SnGeSeTe (space group Pm), sheared by +1.8% between the [100] and [010] axes | DFT-LDA | energy relative to the unstrained cell: 1.191 meV/atom | shear stress: 0.827 GPa
MnCo7 (space group P4/mmm), +1.2% isotropic strain within the (001) plane | MEAM (force field) | energy relative to the unstrained cell: 2.377 meV/atom | mean in-plane stress, positive in tension: 2.808 GPa
In3Al3N5P (space group P3m1), -0.75% isotropic strain within the (0001) plane | PET-MAD-S 1.6 (machine-learned potential) | energy relative to the unstrained cell: 1.232 meV/atom | mean in-plane stress, positive in tension: -1.924 GPa
zinc-blende beryllium monosulfide (space group F-43m), +0.75% uniaxial strain parallel to [001] | r²SCAN | energy relative to the unstrained cell: 0.299 meV/atom | uniaxial stress, positive in tension: 0.961 GPa
AlGa3Sb4 (space group P-43m), -2.4% isotropic strain within the (110) plane | GGA-PBE | energy relative to the unstrained cell: 11.37 meV/atom | mean in-plane stress, positive in tension: -2.534 GPa
TaW3GeSi7 (space group Cm), +3% uniaxial strain parallel to [010] | GGA-PBE | energy relative to the unstrained cell: 9.856 meV/atom | uniaxial stress, positive in tension: 7.692 GPa
SnGe13 (space group Cm), -3% isotropic strain within the (010) plane | SevenNet-l3i5 (machine-learned potential) | energy relative to the unstrained cell: 13.14 meV/atom | mean in-plane stress, positive in tension: -2.876 GPa
Al4TeSe2S, two-dimensional (2D) nanosheet, strained +6% along both in-plane axes | PBE+D3(BJ) | energy relative to the unstrained cell: 55.69 meV/atom | mean in-plane stress, positive in tension: 4.250 N/m